crystal & symmetry & functional & computed bandgap [eV] \\
\hline
C$_{20}$H$_{44}$Li$_{2}$N$_{4}$ & P$\bar{1}$ & DFT-HSE06 & 4.34 \\